DFT results

When BaVReO7 (P21) is calculated with DFT (r2SCAN), the net magnetic moment is 0.00 μB/atom.

When V6TcRu (I4/mmm) is calculated with DFT (r2SCAN), the net magnetic moment is 0.00 μB/atom.

When YRhGe2 (Cmcm) is calculated with DFT (r2SCAN), the net magnetic moment is 0.00 μB/atom.

When IrPd21Ge8Te6 (Cm) is calculated with DFT (r2SCAN), the net magnetic moment is 0.00 μB/atom.

When NaNb6Ge6Sb6 (I4/mmm) is calculated with r2SCAN+rVV10, the net magnetic moment is 0.00 μB/atom.

When Zr6Tc3Ni13Si7 (R3m) is calculated with DFT (r2SCAN), the net magnetic moment is 0.00 μB/atom.

We ran DFT (r2SCAN) on Zr2Ge (I4/mcm) and found that its net magnetic moment is 0.00 μB/atom.

We ran r2SCAN+rVV10 on Y3Si4 (Cmcm) and found that its net magnetic moment is 0.00 μB/atom.

When V3Mo2B12 (P6/mmm) is calculated with DFT (r2SCAN), the net magnetic moment is 0.00 μB/atom.

We ran DFT (r2SCAN) on BaLaCuO2(BO3) (P4bm) and found that its net magnetic moment is 0.00 μB/atom.

When Hf2AlSi3 (Amm2) is calculated with DFT (r2SCAN), the net magnetic moment is 0.00 μB/atom.

When AgTi6V3NS17 (Cm) is calculated with DFT (r2SCAN) (remark: the magnetic order is undecided), the net magnetic moment is 0.11 μB/atom.

We ran DFT (r2SCAN) on Li2NpGe2 (I4/mmm) and found that its net magnetic moment is 0.00 μB/atom.

When CsNaCa2Re2O10 (P21/m) is calculated with DFT (r2SCAN), the net magnetic moment is 0.00 μB/atom.

When chalcopyrite LiGaTe2 (I-42d) is calculated with r2SCAN+rVV10, the net magnetic moment is 0.00 μB/atom.

When Sc4SbS3 (P63/mmc) is calculated with DFT (r2SCAN), the net magnetic moment is 0.00 μB/atom.